Relaxed structures from a DFT study of Mn at the Σ5 (001) twist grain boundary in bcc Mo

They can include metastable forms and reference structures, such as a clean host or a free molecule. Learned potentials proposed many of the starting structures, and made any amorphous part.

A bicrystal and its third vector (MnMo163, net moment 2.2 μB), relaxed in r2SCAN:
164
Lattice="9.9636 0 0.0027 0 9.9636 -0.0008 -1.977 1.9821 26.1691" pbc="T T T"
Mo 2.547 2.241 0.391
Mo 6.416 4.729 0.393
Mo 7.525 7.223 0.392
Mo 1.436 9.712 0.392
Mo 3.643 0.343 1.726
Mo 0.341 1.647 1.727
Mo 8.625 5.325 1.722
Mo 5.324 6.628 1.729
Mo 7.365 2.422 1.923
Mo 4.481 3.485 1.949
Mo 1.599 4.55 1.917
Mo 2.383 7.404 1.92
Mo 6.583 9.533 1.922
Mo 9.463 8.467 1.95
Mo 8.488 0.493 3.419
Mo 5.458 1.495 3.413
Mo 2.484 2.451 3.398
Mo 9.465 3.484 3.409
Mo 6.48 4.518 3.397
Mo 3.506 5.475 3.414
Mo 0.476 6.477 3.41
Mo 7.466 7.433 3.398
Mo 4.482 8.467 3.411
Mo 1.5 9.499 3.396
Mo 3.488 0.488 4.947
Mo 0.495 1.503 4.939
Mo 8.471 5.47 4.942
Mo 5.477 6.485 4.942
Mo 7.469 2.488 4.986
Mo 4.484 3.484 5
Mo 1.499 4.479 4.988
Mo 2.487 7.47 4.984
Mo 9.467 8.467 5.003
Mo 6.48 9.462 4.994
Mo 9.467 3.485 6.544
Mo 6.473 4.485 6.541
Mo 7.472 7.471 6.548
Mo 4.486 8.468 6.549
Mo 1.492 9.466 6.537
Mo 5.478 1.491 6.552
Mo 2.491 2.488 6.55
Mo 3.49 5.476 6.552
Mo 0.496 6.473 6.55
Mo 8.472 10.456 6.56
Mo 0.497 1.494 8.096
Mo 7.477 2.491 8.11
Mo 1.497 4.489 8.143
Mo 8.47 5.481 8.1
Mo 5.479 6.473 8.099
Mo 2.495 7.471 8.112
Mo 3.483 10.461 8.107
Mo 4.487 3.475 8.153
Mo -0.495 8.458 8.153
Mo 6.473 9.471 8.154
Mo 5.478 1.501 9.691
Mo 2.495 2.533 9.708
Mo -0.473 3.487 9.678
Mo 6.454 4.487 9.679
Mo 3.485 5.445 9.692
Mo 0.505 6.472 9.689
Mo 7.479 7.509 9.695
Mo 4.505 8.464 9.691
Mo 1.474 9.469 9.678
Mo 8.463 10.425 9.699
Mo 0.507 1.502 11.152
Mo 7.576 2.56 11.163
Mo 8.372 5.418 11.164
Mo 5.47 6.457 11.163
Mo 2.601 7.532 11.176
Mo 3.362 10.409 11.188
Mo 4.607 3.318 11.372
Mo 1.381 4.6 11.357
Mo -0.335 8.316 11.363
Mo 6.313 9.614 11.374
Mn 2.398 2.69 12.674
Mo 3.54 5.192 12.71
Mo 7.425 7.712 12.694
Mo 8.519 10.212 12.693
Mo 6.452 4.858 13.043
Mo -0.417 3.075 13.05
Mo 4.582 8.033 13.105
Mo 1.404 9.937 13.103
Mo 6.74 2.045 13.474
Mo -0.721 5.907 13.475
Mo 1.752 7.015 13.468
Mo 4.23 10.913 13.461
Mo 4.843 3.137 14.803
Mo 1.185 4.785 14.775
Mo -0.139 8.124 14.798
Mo 6.124 9.812 14.805
Mo 1.963 1.899 14.976
Mo 7.992 3.978 15.024
Mo 4.069 6.082 14.989
Mo 6.927 6.863 15.005
Mo 3.002 8.967 15.008
Mo -0.922 11.051 15.006
Mo 6.955 1.98 16.472
Mo 0.023 2.994 16.476
Mo 3.01 3.978 16.487
Mo 5.999 4.953 16.49
Mo -0.938 5.974 16.466
Mo 1.972 6.961 16.462
Mo 4.994 7.985 16.483
Mo 7.989 8.961 16.483
Mo 1.021 9.943 16.483
Mo 4.032 10.96 16.476
Mo 4.989 2.984 18.019
Mo 1.021 4.97 18.009
Mo 0.005 7.965 18.01
Mo 6.001 9.954 18.018
Mo 2.012 1.979 18.065
Mo 7.989 3.974 18.074
Mo 4.003 5.973 18.057
Mo 6.993 6.961 18.066
Mo 3.004 8.958 18.068
Mo -0.977 10.954 18.06
Mo 6.99 1.986 19.614
Mo 0.019 2.981 19.62
Mo 3.006 3.974 19.621
Mo 5.999 4.97 19.629
Mo -0.979 5.969 19.617
Mo 2.006 6.967 19.608
Mo 4.998 7.964 19.622
Mo 7.987 8.955 19.618
Mo 1.016 9.951 19.627
Mo 4.002 10.951 19.623
Mo 2.002 1.983 21.225
Mo 4.999 2.981 21.17
Mo 7.999 3.973 21.227
Mo 1.012 4.976 21.171
Mo 4.001 5.965 21.182
Mo 6.984 6.966 21.223
Mo 0.017 7.963 21.166
Mo 3.017 8.954 21.224
Mo 5.993 9.958 21.176
Mo -0.98 10.947 21.181
Mo 2.006 6.984 22.749
Mo 6.988 2.003 22.753
Mo 0.017 2.98 22.762
Mo 3.009 3.955 22.759
Mo 6.03 4.976 22.771
Mo -1.016 5.965 22.766
Mo 4.997 7.962 22.76
Mo 7.991 8.936 22.758
Mo 1.049 9.957 22.77
Mo 3.965 10.947 22.77
Mo 4.999 2.977 24.227
Mo 1.079 5.076 24.244
Mo 3.939 5.865 24.246
Mo 0.017 7.96 24.223
Mo 6.061 10.055 24.246
Mo -1.044 10.848 24.244
Mo 1.861 2.131 24.444
Mo -1.825 3.828 24.435
Mo 6.841 7.113 24.444
Mo 3.156 8.81 24.437
Mo 6.239 4.909 25.78
Mo -1.223 6.027 25.777
Mo 1.256 9.891 25.779
Mo 3.76 11.007 25.782
Mo 6.58 2.047 26.159
Mo 3.408 3.907 26.159
Mo 1.596 7.029 26.156
Mo -1.576 8.891 26.156

A bicrystal and its third vector (MnMo81, net moment 2.2 μB), relaxed in r2SCAN:
82
Lattice="4.9818 -4.9818 0.0016 4.9818 4.9818 0.0029 -1.9724 1.9878 26.1393" pbc="T T T"
Mo 1.435 -0.248 0.393
Mo 2.547 2.245 0.394
Mo 5.323 -3.332 1.73
Mo 3.642 0.348 1.727
Mo 6.585 -0.426 1.922
Mo 7.365 2.425 1.926
Mo 4.482 3.49 1.952
Mo 4.483 -1.493 3.411
Mo 1.501 -0.46 3.398
Mo 8.491 0.497 3.42
Mo 5.458 1.498 3.415
Mo 2.485 2.457 3.399
Mo 5.479 -3.475 4.943
Mo 3.489 0.492 4.946
Mo 6.481 -0.497 4.992
Mo 7.469 2.494 4.987
Mo 4.484 3.49 5.003
Mo 4.486 -1.492 6.549
Mo 1.493 -0.494 6.54
Mo 8.474 0.498 6.559
Mo 5.478 1.495 6.556
Mo 2.492 2.493 6.551
Mo 2.498 -2.487 8.114
Mo 6.478 -0.488 8.147
Mo 3.489 0.504 8.104
Mo 0.498 1.496 8.099
Mo 4.486 3.48 8.154
Mo 4.51 -1.488 9.688
Mo 1.47 -0.488 9.679
Mo 8.465 0.469 9.695
Mo 5.486 1.502 9.699
Mo 2.498 2.538 9.704
Mo 2.604 -2.418 11.167
Mo 3.369 0.455 11.176
Mo 0.494 1.492 11.163
Mo 6.359 -0.384 11.357
Mo 4.614 3.326 11.368
Mn 2.41 2.684 12.655
Mo 3.531 5.196 12.702
Mo 4.58 -1.907 13.058
Mo 1.447 -0.061 13.06
Mo 4.252 0.947 13.449
Mo 6.74 2.04 13.451
Mo 6.146 -0.164 14.773
Mo 4.856 3.147 14.78
Mo 3.014 -0.993 14.991
Mo -0.911 1.104 14.977
Mo 1.976 1.906 14.953
Mo 4.043 1.005 16.45
Mo 6.962 1.99 16.445
Mo 5.013 -1.976 16.451
Mo 1.031 -0.012 16.458
Mo 3.019 3.991 16.457
Mo 3.015 -0.996 18.045
Mo 6.011 -0.001 17.991
Mo -0.968 1.001 18.034
Mo 2.022 1.99 18.038
Mo 4.997 2.995 17.992
Mo 1.026 -0.002 19.601
Mo 4.012 0.998 19.596
Mo 6.999 1.996 19.586
Mo 0.028 2.991 19.594
Mo 3.016 3.983 19.592
Mo 6.004 0.005 21.149
Mo 5.01 2.992 21.143
Mo 3.028 -0.997 21.199
Mo -0.97 0.994 21.154
Mo 2.012 1.995 21.196
Mo 1.058 0.006 22.742
Mo 3.977 0.994 22.742
Mo 6.998 2.016 22.725
Mo 0.027 2.992 22.736
Mo 3.019 3.966 22.731
Mo 6.072 0.108 24.221
Mo 5.008 2.989 24.2
Mo 3.948 5.875 24.219
Mo 3.164 -1.138 24.409
Mo 1.873 2.138 24.414
Mo 1.263 -0.059 25.755
Mo 3.771 1.056 25.753
Mo 6.585 2.058 26.131
Mo 3.408 3.917 26.128
